crystal, symmetry, functional, imaginary part of the interband dielectric function at 0.5 eV, imaginary part of the interband dielectric function at 0.75 eV, imaginary part of the interband dielectric function at 1 eV, imaginary part of the interband dielectric function at 1.25 eV, imaginary part of the interband dielectric function at 1.5 eV, imaginary part of the interband dielectric function at 2 eV
LaPdSb3, Pbcm, r²SCAN+rVV10, 79, 44, 34, 27, 23, 17